Computed values

When Al2Ni7Ba3 [R-3m] is calculated with r²SCAN, the ħω_p is 2.78 eV, the Fermi-surface rms average of v_F is 3.10 ×10⁵ m/s, the resistivity–mean free path product (ρλ) is 21.8 ×10⁻¹⁶ Ω m², the minimum plasma frequency is 2.66 eV, the ω_p,max is 2.85 eV and the best-axis ρλ is 21.0 ×10⁻¹⁶ Ω m².

When Cu4LaP2 [R-3m] is calculated with r²SCAN, the ρ × λ (worst axis) is 29.5 ×10⁻¹⁶ Ω m².

We ran r2SCAN+rVV10 on C25H28O4 [P1] and found that its CBM effective mass is 11.00 m_e.

When RuIr6Ga [P4/mmm] is calculated with r²SCAN, the bulk elastic modulus is 332 GPa.

When potassium zinc orthophosphate [Pna21] is calculated with r²SCAN, the E_f is -2.3 eV/atom.

We ran r²SCAN on PbMg3C4O12 [R32] and found that its in-plane (ab) hole effective mass is 2.8 m_e and its c-axis hole effective mass is 11 m_e.

We ran r²SCAN on InCuCoHf [F-43m] and found that its net spin moment is 0.0 μ_B/atom.

We ran r²SCAN on Ba2PdGa10 [I4/mmm] and found that its real relative permittivity (n² − k²) at 633 nm is -1.4 and its imaginary part of the dielectric function at 633 nm is 21.